First-principles data

VCrGe2O8 (Imm2)
functional: DFT (r2SCAN)
ρ: 5.490 g cm⁻³
⟨dNN⟩: 1.880 Å
unit-cell edge length a: 6.231 Å
cell length b: 6.282 Å
lattice parameter c: 5.814 Å
average distance d_avg from Cr to the 6 nearest atoms: 1.927 Å

Co3Ge4NiTi2 (No. 21)
functional: DFT (r2SCAN)
ρ: 7.527 g cm⁻³
⟨dNN⟩: 2.384 Å
unit-cell edge length a: 5.206 Å
cell length b: 10.13 Å
lattice parameter c: 5.204 Å
average distance d_avg from Ge to the 5 nearest atoms: 2.298 Å

As4Cd8Cs4KRb3Sb4 (No. 1)
functional: hybrid DFT (HSE06)
ρ: 5.173 g cm⁻³
⟨dNN⟩: 3.108 Å
unit-cell edge length a: 9.565 Å
cell length b: 9.566 Å
lattice parameter c: 10.03 Å
average distance d_avg from Rb to the 8 nearest atoms: 3.678 Å

AlAu10Ca2Ga (No. 115)
functional: DFT (r2SCAN)
ρ: 13.37 g cm⁻³
⟨dNN⟩: 2.784 Å
unit-cell edge length a: 7.105 Å
lattice parameter c: 5.282 Å
average distance d_avg from Ga to the 10 nearest atoms: 2.849 Å
average distance d_avg from Al to the 10 nearest atoms: 2.825 Å

CrMn2Rh12W (No. 139)
functional: DFT (r2SCAN)
ρ: 11.86 g cm⁻³
⟨dNN⟩: 2.676 Å
unit-cell edge length a: 7.627 Å
lattice parameter c: 7.610 Å
average distance d_avg from Cr to the 12 nearest atoms: 2.683 Å
average distance d_avg from W to the 12 nearest atoms: 2.685 Å

ScMnS2 (P4/mmm)
functional: DFT (r2SCAN)
ρ: 3.876 g cm⁻³
⟨dNN⟩: 2.597 Å
average distance d_avg from Sc to the 6 nearest atoms: 2.599 Å
average distance d_avg from Mn to the 6 nearest atoms: 2.599 Å

Bi2MgNi2Ti (No. 122)
functional: hybrid DFT (HSE06)
ρ: 8.976 g cm⁻³
⟨dNN⟩: 2.596 Å
unit-cell edge length a: 6.072 Å
lattice parameter c: 12.19 Å
average distance d_avg from Ti to the 4 nearest atoms: 2.563 Å

Hf3NTi (No. 38)
functional: DFT (r2SCAN)
ρ: 11.28 g cm⁻³
⟨dNN⟩: 2.175 Å
unit-cell edge length a: 3.224 Å
cell length b: 7.547 Å
lattice parameter c: 7.229 Å
mean shortest distance from Ti to any other atom: 2.093 Å

Ir2CuNi (Pmm2)
functional: DFT (r2SCAN)
ρ: 16.33 g cm⁻³
⟨dNN⟩: 2.585 Å
average distance d_avg from Ni to the 12 nearest atoms: 2.629 Å
average distance d_avg from Cu to the 12 nearest atoms: 2.631 Å

Ge5S2Se4Sn3Te2 (No. 107)
functional: DFT-PBEsol
ρ: 5.753 g cm⁻³
⟨dNN⟩: 2.669 Å
unit-cell edge length a: 5.761 Å
lattice parameter c: 23.56 Å
average distance d_avg from Sn to the 5 nearest atoms: 2.885 Å
average distance d_avg from Ge to the 5 nearest atoms: 2.827 Å

Cd2Pb2PAs3 (C2)
functional: DFT (r2SCAN)
ρ: 6.352 g cm⁻³
⟨dNN⟩: 2.622 Å
unit-cell edge length a: 13.72 Å
cell length b: 6.188 Å
lattice parameter c: 6.149 Å
β (conventional cell): 116.3 °

F3In3O3W (No. 146)
functional: DFT (r2SCAN)
ρ: 6.045 g cm⁻³
⟨dNN⟩: 2.149 Å
unit-cell edge length a: 6.602 Å
lattice parameter c: 13.83 Å
average distance d_avg from In to the 6 nearest atoms: 2.769 Å

C2Ge10Si3Sn (No. 8)
functional: DFT (r2SCAN)
ρ: 5.013 g cm⁻³
⟨dNN⟩: 2.198 Å
unit-cell edge length a: 13.17 Å
cell length b: 7.663 Å
lattice parameter c: 7.633 Å
β (conventional cell): 124.9 °

C4Hf4MoN2Nb (No. 5)
functional: DFT (r2SCAN)
ρ: 11.67 g cm⁻³
⟨dNN⟩: 2.228 Å
unit-cell edge length a: 9.438 Å
cell length b: 5.446 Å
lattice parameter c: 5.418 Å
β (conventional cell): 90.62 °

AgAu3Sn (Cm)
functional: DFT-PBEsol
ρ: 15.08 g cm⁻³
⟨dNN⟩: 2.877 Å
average distance d_avg from Ag to the 12 nearest atoms: 2.939 Å
average distance d_avg from Au to the 12 nearest atoms: 2.941 Å

Cu8Ru (No. 12)
functional: DFT-PBEsol
ρ: 9.671 g cm⁻³
⟨dNN⟩: 2.513 Å
average distance d_avg from Ru to the 12 nearest atoms: 2.561 Å

CaCu2Au2Al8 (C2/m)
functional: DFT (r2SCAN)
ρ: 6.126 g cm⁻³
⟨dNN⟩: 2.650 Å
unit-cell edge length a: 10.35 Å
cell length b: 8.897 Å
lattice parameter c: 5.284 Å
β (conventional cell): 120.1 °

AlCuY (No. 189)
functional: DFT (r2SCAN)
ρ: 5.224 g cm⁻³
⟨dNN⟩: 2.725 Å
average distance d_avg from Al to the 12 nearest atoms: 2.981 Å

S3Se2Sn6 (No. 5)
functional: DFT (r2SCAN)
ρ: 5.578 g cm⁻³
⟨dNN⟩: 2.707 Å
unit-cell edge length a: 7.168 Å
cell length b: 12.97 Å
lattice parameter c: 6.718 Å
β (conventional cell): 112.9 °

CoRuCu16 (C2/m)
functional: DFT-PBEsol
ρ: 9.496 g cm⁻³
⟨dNN⟩: 2.507 Å
unit-cell edge length a: 8.377 Å
cell length b: 7.574 Å
lattice parameter c: 7.178 Å
β (conventional cell): 115.3 °

Pt5Te (No. 12)
functional: DFT-PBEsol
ρ: 18.92 g cm⁻³
⟨dNN⟩: 2.785 Å
unit-cell edge length a: 8.969 Å
cell length b: 4.043 Å
lattice parameter c: 5.648 Å
β (conventional cell): 109.1 °

TaNb3Co4 (Pm)
functional: DFT (r2SCAN)
ρ: 10.20 g cm⁻³
⟨dNN⟩: 2.528 Å
average distance d_avg from Ta to the 7 nearest atoms: 2.569 Å
average distance d_avg from Nb to the 7 nearest atoms: 2.574 Å

CoNi6RhRu8 (No. 8)
functional: DFT (r2SCAN)
ρ: 11.08 g cm⁻³
⟨dNN⟩: 2.543 Å
unit-cell edge length a: 5.274 Å
cell length b: 16.43 Å
lattice parameter c: 5.273 Å
β (conventional cell): 119.8 °

Pt4Ag2SeS5 (Cm)
functional: DFT (r2SCAN)
ρ: 8.954 g cm⁻³
⟨dNN⟩: 2.427 Å
unit-cell edge length a: 12.44 Å
cell length b: 7.109 Å
lattice parameter c: 5.181 Å
β (conventional cell): 90.12 °

CsI6MnRb (No. 216)
functional: DFT (r2SCAN)
ρ: 4.597 g cm⁻³
⟨dNN⟩: 3.018 Å
unit-cell edge length a: 11.44 Å
average distance d_avg from Rb to the 12 nearest atoms: 4.045 Å
average distance d_avg from Cs to the 12 nearest atoms: 4.045 Å

Pt2RbS3 (No. 166)
functional: hybrid DFT (HSE06)
ρ: 6.420 g cm⁻³
⟨dNN⟩: 2.528 Å
unit-cell edge length a: 7.082 Å
lattice parameter c: 20.43 Å
average distance d_avg from S to the 3 nearest atoms: 2.349 Å

CaMg4O6Sr (No. 5)
functional: hybrid DFT (HSE06)
ρ: 3.849 g cm⁻³
⟨dNN⟩: 2.106 Å
unit-cell edge length a: 5.486 Å
cell length b: 9.754 Å
lattice parameter c: 5.440 Å
β (conventional cell): 107.9 °

AsK2Li4Sb (No. 25)
functional: DFT-PBEsol
ρ: 2.516 g cm⁻³
⟨dNN⟩: 2.812 Å
unit-cell edge length a: 4.600 Å
cell length b: 6.775 Å
lattice parameter c: 6.408 Å
average distance d_avg from As to the 6 nearest atoms: 2.645 Å

NbO8V3 (No. 6)
functional: DFT (r2SCAN)
ρ: 4.522 g cm⁻³
⟨dNN⟩: 1.885 Å
unit-cell edge length a: 4.866 Å
cell length b: 2.978 Å
lattice parameter c: 9.471 Å
β (conventional cell): 90.48 °

O32Pb2Ta15 (No. 148)
functional: DFT (r2SCAN)
ρ: 9.674 g cm⁻³
⟨dNN⟩: 1.987 Å
unit-cell edge length a: 7.802 Å
average distance d_avg from Pb to the 12 nearest atoms: 3.067 Å

GeNi4Pd2Pt2Si3 (No. 6)
functional: DFT (r2SCAN)
ρ: 10.71 g cm⁻³
⟨dNN⟩: 2.332 Å
unit-cell edge length a: 6.085 Å
cell length b: 3.571 Å
lattice parameter c: 7.100 Å
β (conventional cell): 90.08 °

Ca3O12Ru2Zn5 (No. 155)
functional: DFT (r2SCAN)
ρ: 5.401 g cm⁻³
⟨dNN⟩: 2.067 Å
unit-cell edge length a: 9.120 Å
lattice parameter c: 10.77 Å
average distance d_avg from Ca to the 6 nearest atoms: 2.464 Å
average distance d_avg from Zn to the 6 nearest atoms: 2.217 Å